Computed values

compound; space group; case; functional; remark; surface energy [J/m²]
AgAuH6Rb2(100) surface; I4/mmm, tetragonal; film 8.7 angstroms in thickness; DFT-LDA; doubtful: it includes the strain energy of another functional's geometry; 0.35
CaClNSr(11-20) surface; R3m, rhombohedral; film 11.2 angstroms in thickness; HISS; doubtful: it includes the strain energy of another functional's geometry; 0.90